Simulation summary

breakdown of Hf(NH$_{2}$)Br$_{2}$ already adsorbed on Hf/N-terminated HfN(100) into HfBr$_{2}$* and NH$_{2}$* was studied in harmonic transition-state theory on RPBE//rev-vdW-DF2, where its base-10 logarithm of the forward reaction rate constant in s⁻¹ at 200 °C equals 2.6, its base-10 logarithm of the forward reaction rate constant in s⁻¹ at 300 °C equals 4.4, its base-10 logarithm of the forward reaction rate constant in s⁻¹ at 400 °C equals 5.7 and its log10 of the reverse rate coefficient in s⁻¹ per surface site at 300 °C, for unit coverages of the reacting species equals 9.0. CH$_{3}$CH(CH$_{2}$)CH$_{3}$ overlayer on RuAl(110) with both Al and Ru exposed (1.01 nm² of surface per periodic cell) was studied in r²SCAN+rVV10//rev-vdW-DF2 (remark: not checked against measurements; the slab's lower magnetic state isn't used), where its integral formation energy per adsorbate at 1.0 nm⁻², CH$_{4}$(g)/H$_{2}$(g) references equals 1.90 eV, its integral formation energy per adsorbate at 2.0 nm⁻², CH$_{4}$(g)/H$_{2}$(g) references equals 1.85 eV, its integral formation energy per adsorbate at 3.0 nm⁻², CH$_{4}$(g)/H$_{2}$(g) references equals 1.91 eV, its integral formation energy per adsorbate at 3.9 nm⁻², CH$_{4}$(g)/H$_{2}$(g) references equals 2.03 eV and its integral formation energy per adsorbate at 4.9 nm⁻², CH$_{4}$(g)/H$_{2}$(g) references equals 2.52 eV. Within RPBE//r²SCAN+rVV10, the etch step (*Ge)GeF3 + F(g) → *Ge• + GeF4(g) (F• breaking the last Ge-Ge back bond; once the site has reacted with 2 F2) on Ge(111) terminated with one F per outermost Ge atom (simulation cell with a 1.25 nm² cross-section parallel to the surface) (remark: not checked against measurements; an adsorbed atom starts beneath the surface; its electronic state is in doubt) is found to have an energy of reaction from the isolated reactants to the adsorbed products, without desorption of -3.76 eV and a product desorption energy of -0.33 eV. Within LDA, a zb-Al$_{0.75}$Sc$_{0.25}$N supercell whose cation sublattice is 8.33% titanium and whose anion sublattice is 8.33% carbon (zero pressure, one Al$_{32}$Sc$_{12}$Ti$_{4}$C$_{4}$N$_{44}$ SQS) (remark: not checked against measurements) is found to have a relative energy (wurtzite phase = 0) of 118.0 meV per formula unit. dissociative electron attachment to Rh(CO)(NH$_{3}$) in the gas phase with products Rh(NH$_{3}$)⁻ (as loosely held pieces) and CO was studied in r²SCAN-D4//ωB97X-D3(BJ) (remark: not checked against measurements), where its minimum energy thermochemically required for the reaction at 0 K equals 2.57 eV. Substitutional silver on the silicon site in 4H-SiC (4H polytype, charge -3, on the Si site with 4 C at 1.88 to 1.89 Å, atom: Si with 4 C at 1.79 to 1.91 Å, 3.2 Å from the defect) was studied in HSE06 ΔSCF on r²SCAN geometries (remark: such values missed their lab check; the frozen core may make Si's shifts 10 to 20% too large), where its Si 2p BE shift referenced to the same crystallographic site in the pristine host equals -1.46 eV and its Si 2p XPS chemical shift vs. the mean of all silicon sites in the defect-free crystal equals -1.44 eV. An O atom (neighbours In at 2.14 Å (which has 6 O), In at 2.17 Å (5 O), In at 2.20 Å (6 O), Zn at 2.38 Å (5 O); 2.68 Å from the defect) at interstitial H (charge -1; as H on metal; nearest metals Zn at 1.7 Å, In at 1.9 Å, Zn at 2.6 Å, In at 3.2 Å and In at 3.3 Å) in amorphous In-Ga-Zn oxide (In:Ga:Zn = 5:1:3) was studied in HSE06 on r²SCAN geometries (remark: such values missed their lab check; a learned potential made the glass; usually not the lowest form at this charge; includes a lasting rearrangement of the glass), where its ¹⁷O quadrupole coupling constant (C_Q) equals 4.07 MHz and its electric field gradient asymmetry parameter equals 0.55. Within r²SCAN, an As vacancy near the interface of Al2O3 on As-terminated In0.5Ga0.5As(001) (9.7 Å into the In0.5Ga0.5As from interface 1, the upper As-terminated (001) face of In0.5Ga0.5As against Al2O3, at a site bonded to 2 Ga + 2 In, Fermi level at the VBM of In0.5Ga0.5As, against grey As) (remark: one site in one model; not checked against measurements) is found to have a formation energy, charge state +3 of 3.35 eV, a formation energy, charge state +1 of 2.31 eV, a formation energy, charge state 0 of 2.80 eV and a formation energy, charge state -2 of 4.06 eV.